First-principles data

1. Cu2In (#227): MS-PBEl volume 14.6 Å³ per atom
2. MgAgGaSe2S (#1): DFT-PBEsol computed band gap 0.50 eV
3. ordered CaZn0.75Hg0.25As (#1): MACE-MPA-0 (machine-learned potential) formation energy -0.72 eV per atom
4. Ti2N2O (#139): DFT (LDA) lowest optical phonon at the zone centre (negative if imaginary) 201.8 cm⁻¹
5. CaFeO2 (#12): DFT-HSE06 magnetic moment 1.00 μB per atom
6. Mg2ZrPt4Ge (#123): SevenNet-0 (machine-learned potential) formation energy -0.81 eV per atom
7. NiIn2 (#225): DFT-PBEsol elastic constant C44 36.21 GPa, Drude plasma energy (mean over directions) 7.692 eV, resistivity times mean free path, ρλ (mean over directions) 8.302 10⁻¹⁶ Ω m², Poisson's ratio (Hill average) 0.315, longitudinal speed of sound in a polycrystal 4.188 km/s, transverse speed of sound in a polycrystal 2.177 km/s
8. CuAgCdSiS2Te2 (C2): HISS+SOC electron effective mass 0.21 electron masses
9. In5N2PAs2 (#160): HSEsol computed band gap 0.00 eV
10. Fr4BiAsSb4 (Fmm2): PET-MAD-S 1.6 (machine-learned potential) volume 51.8 Å³ per atom
11. Zr2PdBi3 (#115), at the lattice parameters of Zr2PdSb3: DFT-PBEsol (remark: without LO-TO splitting) highest zone-center phonon 198 cm⁻¹
12. SnBr2I2 (C2/c), at 4.5 GPa: revPBE0 computed smallest direct gap 3.371 eV
13. Y2InGaSe (#8): HISS volume 24.1 Å³ per atom
14. BaScMg2In2 (#164): PET-OMat-S (machine-learned potential) bulk modulus 33 GPa
15. HfTeSe (#12), pressurized to 6 GPa: HSE06+D3(BJ) volume 23.3 Å³ per atom
16. Ta2AlC MAX phase (#194), +2.4% (10-10) biaxial strain: DFT-PBEsol density of states within about 0.2 eV of the Fermi level 0.348 states/eV per atom, energy relative to the unstrained cell 18.77 meV/atom, mean in-plane stress, positive in tension 8.479 GPa
17. MgRuIrGa (#216): DFT-HSE06 formation energy -0.38 eV per atom
18. HfV2Rh9 (#164): SevenNet-0 (machine-learned potential) bulk modulus 239 GPa
19. CuHg2AlSe3S (#8): DFT-HSE06 formation energy -0.55 eV per atom
20. SrCaMgPSb (#36): sX-LDA computed band gap 1.16 eV
21. CsRbSnBrCl3I2 (#5): DFT-r2SCAN (remark: doubtful: the cell and its end members may not have kept one structure) energy of mixing from Cs2SnBrCl3I2 and Rb2SnBrCl3I2 in the Fmm2 structure -0.893 meV/atom
22. CsMgCuSe2 (#67): DD-r²SCANH computed smallest direct gap 4.051 eV
23. Nb3Mo3AgAl (#146): DFT-PBEsol (remark: without LO-TO splitting) highest zone-center phonon 315 cm⁻¹
24. MgCdZnS3 (#160): DFT-PBEsol elastic constant C13 45.65 GPa, elastic constant C33 110.4 GPa, elastic constant C44 16.93 GPa, Poisson's ratio (Hill average) 0.355, longitudinal speed of sound in a polycrystal 4.941 km/s, transverse speed of sound in a polycrystal 2.340 km/s
25. CuGeF6 (#2): MACE-MPA-0 (machine-learned potential) lowest optical phonon at the zone centre (negative if imaginary) 78.74 cm⁻¹
26. Ba2CaNbSe6 (C2/m): DFT-HSE06 computed band gap 0.00 eV
27. NaMgIrH6 (#216): DFT (LDA) computed band gap 3.25 eV
28. ordered Cd0.2Zn0.8O (#119): evGW0@r²SCAN computed smallest direct gap 1.893 eV
29. Ca2IrB (#160): DFT-r2SCAN (remark: doubtful) mean Fermi velocity 3.869 10⁵ m/s
30. Pt2Mo-type VNi2, -1.6% (001) biaxial strain: DFT-r2SCAN longest distance from Ni to its first shell of neighbours 2.558 Å, strain normal to the (001) plane 1.218 %
31. TiNb2 (#139): WC density of states within about 0.4 eV of the Fermi level 1.609 states/eV per atom
32. CSe (#62): rVV10 (remark: without LO-TO splitting) highest zone-center phonon 994 cm⁻¹